crystal  system  method  remark  mean Co-N bond length between added atoms and substrate [Å]  mean Co-Si bond length between added atoms and substrate [Å]  mean Si-N bond length between added atoms and substrate [Å]  average Si-Si bond length between deposited atoms and substrate atoms [Å]
Si-terminated fluorite CoSi2(111) under a thin melt-quenched Si3N4 layer  48 added atoms per nm², averaged over 2 structures, slab cut so its surface layer lies 0.77 Å above the subsurface (Co) layer, lateral cell area 147 Å²  r2SCAN meta-GGA  a learned potential made the layer  2.12  2.41  1.79  2.48